Calculated properties

CdI2-type VI₂ was studied in r2SCAN meta-GGA, where its frozen-geometry energy gain of ferromagnetic over antiparallel order equals -8.9 meV per magnetic atom, its shift in FM stabilisation energy relative to antiparallel order for each 1% of volume expansion equals 0.64 meV per magnetic atom, its local moment size ratio m_FM/m_AFM equals 1.02, its absolute change in E_AFM − E_FM at ΔV/V = +1% equals 0.64 meV per magnetic atom and its abs(ΔV/V) required for degeneracy of the parallel and antiparallel spin configurations equals 3.5 %.
Within r2SCAN+U, V₃O₄ in #109 is found to have a frozen-geometry energy gain of ferromagnetic over antiparallel order of -73.5 meV per magnetic atom, a shift in FM stabilisation energy relative to antiparallel order for each 1% of volume expansion of 3.48 meV per magnetic atom, an excess volume ΔV/V of the FM configuration over the antiparallel configuration of 1.09 % and a local moment size ratio m_FM/m_AFM of 1.05.
Sc3MgCo2 in P4/mmm was studied in r2SCAN meta-GGA, where its frozen-geometry energy gain of ferromagnetic over antiparallel order equals 15.0 meV per magnetic atom, its shift in FM stabilisation energy relative to antiparallel order for each 1% of volume expansion equals 1.48 meV per magnetic atom, its local moment size ratio m_FM/m_AFM equals 1.04 and its excess volume ΔV/V of the FM configuration over the antiparallel configuration equals 0.60 %.
Within r2SCAN+rVV10, AgCuV₂Se₄ in #82 is found to have a frozen-geometry energy gain of ferromagnetic over antiparallel order of 37.3 meV per magnetic atom, a shift in FM stabilisation energy relative to antiparallel order for each 1% of volume expansion of -0.63 meV per magnetic atom, an excess volume ΔV/V of the FM configuration over the antiparallel configuration of -0.16 % and a local moment size ratio m_FM/m_AFM of 1.04.